Calculated properties

[r2SCAN meta-GGA] NbAg₃Se₂Te₂ in Cmm2, orthorhombic, zinc substitutional on silver (site 2 of 2), on 1 of 12 sublattice sites: length of lattice vector a = 8.694 Å, b-axis length = 9.190 Å, unit-cell parameter c = 6.259 Å, doped-site bond distance d_avg, averaged over the 4 nearest neighbours = 2.551 Å, ΔV_atom/V_atom = -0.403 %
[HSE06 hybrid DFT] K2P2O5F2 in C2/c, Na substituting for K, 1 in 8: length of lattice vector a = 12.81 Å, b-axis length = 7.818 Å, unit-cell parameter c = 7.202 Å, doped-site bond distance d_avg, averaged over the 7 nearest neighbours = 2.710 Å, ΔV_atom/V_atom = -2.111 %